Calculated properties

Ti3Mg2CN4 (R-3m) was studied in r2SCAN meta-GGA, where its shear modulus of elasticity equals 174.5 GPa and its Young's modulus equals 416 GPa.